DFT results

Compound  Functional  Remark  Result
Cu diffusion along the Σ7 (321)[-111] symmetric tilt grain boundary in fcc Au  DFT-r2SCAN  this method missed its lab check  energy difference between substitutional Cu and the most stable state of Cu there 0.00 eV; energy of the Cu_Au–v_Au pair above the most favourable Cu configuration there 0.33 eV; energy of the Cu interstitial/interstitialcy relative to the lowest-energy Cu configuration there 0.10 eV
Cu diffusion along the Σ9 (221)[1-10] symmetric tilt grain boundary in fcc Al  DFT-r2SCAN  this method missed its lab check  energy difference between substitutional Cu and the most stable state of Cu there 0.15 eV; energy of the Cu_Al–v_Al pair above the most favourable Cu configuration there 0.52 eV; energy of the Cu interstitial/interstitialcy relative to the lowest-energy Cu configuration there 0.00 eV
Cu diffusion in bulk hcp Ru  RPBE  the same calculation in r2SCAN missed its lab check  energy difference between substitutional Cu and the most stable state of Cu there 0.00 eV; energy of the Cu_Ru–v_Ru pair above the most favourable Cu configuration there 2.45 eV